First-principles data

Formula  Symmetry  Functional  Result
Ca4CdTl3  I4/mmm  the bands' velocities (r2SCAN, with PBEsol's spin-orbit correction)  plasma frequency (r2SCAN, with any SOC correction) 4.62 eV
intermetallic ZnAl8  I4/mmm  time-dependent r2SCAN  energy of the dominant peak in the electron energy-loss spectrum from time-dependent DFT 15.5 eV